compound, case, theory, result
Ge2SSe, "neutral Ge vacancy (next to 2 S and 1 Se) in a sheet, 32-atom cell", DFT-PBE, thickness d from the bottommost to the topmost atom 2.873 Å; mean outward NN displacement Δr around the defect 0.319 Å; displacement d_max of the most displaced host atom 0.354 Å
Ga2SeS, "Br substituting for Se in a sheet, 1 in 8", DFT-PBE, thickness d from the bottommost to the topmost atom 4.941 Å
Pt₃SSe₅, "neutral platinum-on-selenium antisite defect (site 3 of 5) in a sheet, 27-atom simulation cell", DFT (LDA), thickness d from the bottommost to the topmost atom 2.727 Å; mean outward NN displacement Δr around the defect 0.003 Å; displacement d_max of the most displaced host atom 0.033 Å
carbon, "substitutional phosphorus in a sheet, 1.39% P doping", DFT-r2SCAN, thickness d from the bottommost to the topmost atom 1.334 Å; average distance from the dopant site to its 3 nearest neighbors 1.721 Å; areal strain based on area per atom 0.459 %
SnSSe, "F substituting for S in a sheet, 14.3% F", DFT (LDA), thickness d from the bottommost to the topmost atom 3.104 Å; average distance from the dopant site to its 3 nearest neighbors 2.386 Å; areal strain based on area per atom -0.252 %
Hf₃S₅Se, "arsenic substituting for sulfur (site 1 of 2) in a sheet, 5% As doping", DFT-r2SCAN, thickness d from the bottommost to the topmost atom 3.100 Å; average distance from the dopant site to its 3 nearest neighbors 2.671 Å; areal strain based on area per atom -0.407 %
W3S5Te, "neutral W vacancy (next to 6 S) in a sheet, 27-atom cell", DFT-PBEsol, thickness d from the bottommost to the topmost atom 3.625 Å; mean outward NN displacement Δr around the defect 0.005 Å; displacement d_max of the most displaced host atom 0.232 Å
BiSb₃Te₆, "neutral tellurium-site vacancy (site 5 of 6) in a sheet, 20-atom simulation cell", DFT-PBEsol, thickness d from the bottommost to the topmost atom 7.338 Å; mean outward NN displacement Δr around the defect -0.086 Å; displacement d_max of the most displaced host atom 0.244 Å